Mg8Pt2In (space group C2/m) / r2SCAN / permittivity at 633 nm (ε1): -21 / permittivity at 633 nm (ε2): 18
Ta6VW (space group I4/mmm) / r2SCAN / states at the Fermi level per eV per atom of its element (Ta 5d): 0.77 / states at the Fermi level per eV per atom of its element (V 3d): 0.86 / states at the Fermi level per eV per atom of its element (W 5d): 0.51
Pb₂Zr₃S₈ (space group C2/m, No. 12) / r2SCAN+rVV10 / electron density of states mass: 0.83 m_e / effective density of conduction states at 300 K: 1.9e+19 per cm³ / distance to the next conduction band: 0.37 eV / hole mass: 0.66 m_e / hole density of states mass: 1.0 m_e / effective density of valence states at 300 K: 2.7e+19 per cm³
Te₂Se (space group P6₃mc, No. 186) / r2SCAN+rVV10 / distance to the next valence band: 0.01 eV
KSc₂InS₄ (space group P6̄m2, No. 187) / r2SCAN / electron mass (in the ab plane): 0.74 m_e / electron mass (along c): 2.8 m_e
Sr₃Hf₂TiO₉ (space group P3̄m1, No. 164) / r2SCAN / calculated least direct gap with spin-orbit coupling: 3.40 eV
TiWCo₄ (space group F4̄3m, No. 216) / r2SCAN / states at Fermi level with spin-orbit coupling: 0.55 per eV per atom / cohesive energy with spin-orbit coupling: 5.15 eV/atom
TiNb₂Sn (space group P4₂/mmc, No. 131) / r2SCAN / mean Bader charge (Ti): 0.86 e / mean Bader charge (Nb): 0.18 e / mean Bader charge (Sn): -1.22 e
C11H16N2O3 (space group P-1) / r2SCAN + spin-orbit coupling / r2SCAN gap with the coupling: 3.90 eV
MgIr₂In₂ (space group Immm, No. 71) / r2SCAN / interband ε2 (3 eV): 6.4 / interband ε2 (5 eV): 11
C₁₂H₁₂Cl₆Cu₂Zr (space group P2₁/m, No. 11) / r2SCAN+rVV10 shifted to the HSE06 gap / refractive index at long wavelengths: 1.90 / electronic permittivity: 3.60 / refractive index at 589 nm: 1.98 / birefringence at long wavelengths: 0.061 / birefringence at 589 nm: 0.103 / Abbe number: 13
Rb₂HgBr (space group Cmcm, No. 63) / r2SCAN+rVV10 / field gradient Vzz (Br): -1.32 ×10²¹ V/m² / field gradient's asymmetry (Br): 0.12 / quadrupole coupling size (Br): 9.85 MHz / highest NQR line (Br): 4.94 MHz
Tl₂Y₂ZrSe₆ (space group C2/m, No. 12) / r2SCAN+rVV10 / quadrupole coupling size (Zr): 4.59 MHz / highest NQR line (Zr): 1.32 MHz
Ba₃In₄Bi₄ (space group Immm, No. 71) / r2SCAN+rVV10 / mean Bader basin volume (Ba): 30.1 Å³ / mean Bader basin volume (In): 30.7 Å³ / mean Bader basin volume (Bi): 43.2 Å³
α-Mg2V2O7 (space group P21/c) / r2SCAN / mean electron effective mass: 35.00 m_e
C₇H₁₁Cl₄N₂Sb (space group C2/c, No. 15) / r2SCAN+rVV10 / mean Bader charge (N): -1.32 e / mean Bader charge (H): 0.12 e / mean Bader charge (Sb): 1.69 e / mean Bader charge (C): 0.31 e / mean Bader charge (Cl): -0.63 e